Computed values

At the PBEsol+DMFT level, Ru substituting for Fe (site 1 of 4) in Fe7Pt6Pd (P4/mmm) (14.3% Ru) shows a highest long-lived on-site d-electron moment in the paramagnetic (PM) phase of 2.664 Bohr magnetons and an instantaneous d-shell moment (maximum over sites) of 2.857 Bohr magnetons.